Simulation summary

formula; symmetry; system; functional; remark; result
Si10GeC; Cm; -; PET-OMat-S (machine-learned potential); -; K0 90 GPa
Zr2Ti4CuAgN2; I4/mmm; -; HSE06 hybrid DFT; -; "electronic DOS in a window of about ±0.4 eV centered on the Fermi energy 0.485 states/eV per atom; G_Hill 105.9 GPa; VRH-averaged elastic modulus E 264.2 GPa; highest phonon frequency at q = 0 for the cell used in the calculation 652.1 cm⁻¹; ν_VRH 0.248; polycrystalline longitudinal elastic wave velocity vl 7.025 km/s"
SrSb2SnO6; R3; uniaxially strained by +4.5% along [0001], zero transverse strain; PET-OMAD-S+D3(BJ) (machine-learned potential); doubtful: it relaxed to a cell whose proportions differ from the given one's by over 8%; "strain energy 3.783 meV per atom; uniaxial stress (+ tensile, − compressive) 0.755 GPa"
In3Ga2AlSb6; C222; -; PET-OMAD-S (machine-learned potential); -; "G_Hill 23.21 GPa; VRH-averaged elastic modulus E 59.12 GPa; ν_VRH 0.273; empirically estimated Vickers hardness 3.505 GPa; polycrystalline longitudinal elastic wave velocity vl 3.699 km/s; polycrystalline transverse sound velocity 2.066 km/s"
ordered Ge1.5Si1.5C; Pmm2; P = 4.5 GPa; GFN1-xTB (tight binding); -; lowest optical-branch frequency at the BZ center (negative for an imaginary mode) 69.69 cm⁻¹
PdNi2InSb; P3m1; at 10 GPa; HSE06 hybrid DFT; -; calculated VBM–CBM gap 0.00 eV
Mg4CuGa; I422; (100) in-plane biaxial strain of -1.5%; HSE03; -; atomic volume 19.3 Å3/atom
Na2LiTlI4; Cmmm; -; DFT-LDA; -; atomic volume 31.0 Å3/atom